We ran r²SCAN on a (111)-oriented surface of cubic MgO (Fm-3m) (17.0 Å thick slab, stepped cut, 5.93 × 5.93 Å surface cell, γ = 60°, O atom 0.95 Å below the topmost atom on one of the two faces) (remark: may depend on the slab's thickness) and found that its Bader charge is -1.64 e and its nearest O–Mg separation is 1.877 Å.